Task: estimate the LDA result for a neutral missing Si atom (next to 1 Ge, 4 Si and 5 W) in orthorhombic W₃GeSi₅ (No. 42) (27-atom cell, μ_i = μ_i(pure element)) (remark: doubtful: it includes the strain energy of another functional's geometry).
Answer: energy of formation 2.80 eV